DFT results

We ran r2SCAN on an O atom (bonded to 3 In and 1 Zn; 2.86 Å from the defect) at interstitial H (charge -1; as H on metal; nearest metals Zn at 1.7 Å, In at 1.9 Å, In at 2.3 Å, In at 3.1 Å and In at 3.4 Å) in amorphous oxide of In and Zn in the atomic ratio 5:1 (remark: such values missed their lab check; a learned potential made the glass; usually not the lowest form at this charge) and found that its ¹⁷O NMR quadrupolar coupling parameter C_Q is 1.36 MHz and its electric-field-gradient (EFG) asymmetry η is 0.33.

We ran transition-state theory on r2SCAN+rVV10 on the etch step (*O)2SiF2 + HF(g) → (*O)SiF3 + *OH (HF breaking the Si-O back bond, with a neighbouring group of the surface as the proton's relay; once the site has reacted with 1 HF) on α-cristobalite SiO2(101) with 4.9 NH2 per 100 Å² (simulation cell of 1.63 nm²) (remark: this method missed its lab check on barriers; the surface is metastable, as it has a lower form) and found that its log₁₀[r(1 Torr, 250 °C)/s⁻¹] for reaction from the gas phase (r per free site) is 1.7, its log₁₀[r(1 Torr, 600 °C)/s⁻¹] for reaction from the gas phase (r per free site) is 1.7, its log₁₀[k(25 °C)/s⁻¹] for reaction from the adsorbed complex is 1.2, its log₁₀[k(250 °C)/s⁻¹] for reaction from the adsorbed complex is 5.6 and its log₁₀[k(600 °C)/s⁻¹] for reaction from the adsorbed complex is 8.0.

When the reaction ZnEt2 → ZnEt* + Et* (dissociative adsorption) on clean monoclinic ZrO2 (-111) surface (in-plane supercell area of 1.33 nm²) is calculated with HSE06-D3(BJ)//r2SCAN+rVV10, the calculated HOMO–LUMO gap of the thin slab before reaction (including surface states) is 5.25 eV, the slab HOMO energy vs. vacuum before reaction is -7.57 eV, the E_LUMO of the slab vs. vacuum (before the step) is -2.32 eV and the calculated gap between the highest occupied and lowest unoccupied levels of the thin slab bearing the adsorbed products (surface states included) is 3.54 eV.

When the elementary step AlH3(N(CH3)3)(ads) → AlH2(N(CH3)3)(ads) + H(ads) on Rh(111) bearing an Al precoverage of 11.9 nm⁻² (in-plane cell area 1.01 nm²) is calculated with optB88-vdW//rev-vdW-DF2 (remark: the same calculation in rev-vdW-DF2 missed its lab check on clean surfaces' barriers; the barrier may be too high, as the path starts above the reactants' lowest state; the surface itself rearranges; the layer rearranges into a higher form than its reference, and a lower one may exist; the search may have missed a lower arrangement of the layer), the activation barrier relative to the adsorbed reactant is 0.77 eV, the transition-state energy relative to the gas-phase reactant is -0.89 eV and the E_TS(covered) − E_TS(clean), both relative to the gas phase is 2.89 eV.

We ran HSE06 on substitutional Ge on the Ga site adjacent to a native O interstitial in β-Ga2O3 (charge 0, spin 1/2, on the Ga site with 4 O at a mean 1.84 Å, about C1 symmetry, nucleus: Ga with 6 O at 1.94 to 2.10 Å, 2.9 Å from the atom with the most spin) (remark: this charge is never the stable one; the isotropic part lacks core polarization) and found that its Fermi contact term for ⁶⁹Ga is -24.9 MHz and its ⁶⁹Ga anisotropic hyperfine parameter b (A∥ = a + 2b) is -0.52 MHz.

When N on O's site near the interface of amorphous Al2O3 on amorphous InGaZnO4 (2.6 Å into the amorphous Al2O3 from interface 2, at a site bonded to 2 Al) is calculated with HISS (remark: one site in one model; a metastable level in HSE06; includes a wider rearrangement of the stack; not converged with the cell's size; an unsure charge correction; its depth differs with its charge; the same calculation in HSE06 missed its lab check), the (+4/+3) charge transition level above the a-InGaZnO4 VBM is 3.40 eV.

When the reaction Ga-O + H2O → Ga-OH + H-O of one molecule with one Ga-O bond in a-InGaZnO4 (at one 1.87 Å bond picked as typical, with the attacked Ga bonded to 5 O, and the leaving O to 1 Ga, 2 Zn and 1 In at angles of 103°, 106° and 131° to the bond, at the transition state) is calculated with r2SCAN+rVV10 (remark: a learned potential made the glass; other bonds change too; the attacked bond doesn't fully break), the leaving-group distance d(Ga–O_lg) at the attacked Ga is 1.96 Å, the distance from the molecule-derived O to the attacked Ga site is 2.46 Å, the d(O_molecule–H_transferred) is 1.47 Å and the d(O_leaving–H_transferred) is 1.02 Å.

When InGaZnO4:Ge (R3m) at a doping concentration of 4.9×10²⁰ cm⁻³ (4% of In replaced) (Ga/Zn layer-ordered crystal, periodic neutral dopants, pristine r2SCAN cell, no SOC) is calculated with LAK on r2SCAN geometries (remark: not checked against measurements), the VBM shift upon doping, with host-core alignment is 0.000 eV, the spectral weight retained by the valence band edge is 99 %, the Ge contribution to the valence band maximum is 0.0 %, the doping-induced conduction band edge shift (aligned at the host cores) is -0.065 eV, the remaining spectral weight at the bottom of the conduction band is 98 % and the Ge character of the CBM is 1.6 %.

When ZrCl4 on the bare ruthenium (10-10) surface (undissociated, 1.09 molecules/nm²) is calculated with r2SCAN+rVV10 (remark: this method missed its lab check), the E_ads (negative for stable adsorption) is -4.73 eV.

When Ti on Hf's site next to interstitial H in HfO2 in Pca21 (charge -3, C1 symmetry, local vibrational mode: the 2nd highest of 3) is calculated with PBEsol at r2SCAN's lattice, the ν_harm is 1357 cm^-1.

We ran r2SCAN on an O atom (bonded to 3 Ga; 3.85 Å from the defect) at interstitial H (charge -1; as a hydroxyl; nearest metals Zn at 2.5 Å, Ga at 2.5 Å, Ga at 2.6 Å, Ga at 2.6 Å and Ga at 2.8 Å) in amorphous oxide of Ga and Zn in the atomic ratio 5:1 (remark: not checked against measurements; a learned potential made the glass; metals trap two of the electrons; without the cell's charged background, about 0.2 eV higher per unit of positive charge; with the core hole its sign may differ) and found that its initial-state O 1s core-level shift (CLS) from the mean O binding energy in the defect-free film is 0.41 eV and its initial-state ΔBE(O 1s) vs. the same atom without the defect is -0.04 eV.

We ran r2SCAN on HSE06 geometries on Ag on Ga's site in wurtzite GaN in P63mc (charge -1, spin 1/2, about C3v symmetry, nucleus: N with 3 Ga at 1.88 to 1.90 Å and 1 Ag at 2.20 Å, 3.53 Å from the atom with the most spin, mean of 3 alike) and found that its ¹⁴N quadrupole coupling constant e²qQ/h is -1.08 MHz and its spin density integrated over the atom's Voronoi cell is 0.068 electrons.